crystal, symmetry, case, functional, DFT-RPBE adsorption energy E_ads of O [eV], CO adsorption energy (RPBE) [eV], O adsorption energy minus CO adsorption energy (RPBE) [eV]
Pt3Ge2 (platinum germanide), Cmcm, "(0 0 1) surface plane, slab: large", RPBE, 1.10, -1.70, 2.80